Calculated properties

At the r²SCAN level, Sn at a substitutional site in hcp Ni (P6₃/mmc, #194) (1 in 36) (remark: doubtful) shows a net spin moment of the cell of 22.27 μB.
According to r²SCAN, a Ga atom occupying a Si lattice site in Ge₈SiSn₃ (P3m1, #156) (1 in 4) (remark: doubtful) has a substitution energy of -0.3 eV.
According to r²SCAN+D3(BJ), Br₅CsRb₄(001) (I4/mmm, #139) (17.3 Å film) has a surface energy of 0.2 J/m2.
According to PET-MAD-S 1.6 (machine-learned potential), La6Pt4CuAuIn6 (P-62m) has an elastic Debye temperature of 225.0 K.
At the EV93 level, SnGeS2Se2 (P21/m) shows a hole mass (harmonic mean over directions) of 0.679 m_e.
According to LDA, a Sn atom occupying a Ge lattice site in BaGe₂In₄ (P4₂/mnm, #136) (1 in 8) has a density of states within about 0.4 eV of the Fermi level of 0.465 states/eV per atom.
At the PBEsol level, Nb₄RhTa₃(110) (P4/mmm, #123) (6.9 Å film) shows a work function of 4.6 eV.
According to HISS, AuBi₂Sb(101̄0) (R3̄m, #166) (3.7 Å film) has a calculated band gap of 0.0 eV.
At the r²SCAN level, a neutral O vacancy (4-fold site) in LaYbO3 (Pnma) (40-atom cell) shows a density of states within about 0.4 eV of the Fermi level of 0.189 states/eV per atom.
According to HSE06, AsGaMg(100) (C2, #5) (11.1 Å film) (remark: doubtful) has a calculated smallest direct gap of 0.429 eV.
According to LDA, SZr (P4/nmm, #129) has a density of states within about 0.2 eV of the Fermi level of 0.646 states/eV per atom and a mean Fermi velocity of 5.086 10⁵ m/s.
At the r²SCAN level, AlCu₆GaZr₄ (Fmm2, #42) shows a formation energy of -0.3 eV/atom.